First-principles data

compound & space group & method & atomic volume [A^3/atom] \\
\hline
Sn2Si4C5Ge & Pmm2 & PET-OMat-S (machine-learned potential) & 14 \\